First-principles data

Calculations on a neutral missing selenium atom (site 3 of 3) in WMoSSe3 (P-6m2, no. 187) (36-site supercell) with r²SCAN+D3(BJ) yield a mean outward displacement of first-shell atoms from the defect site of -0.028 Å and a maximum displacement of a host atom from its unrelaxed position of 0.045 Å.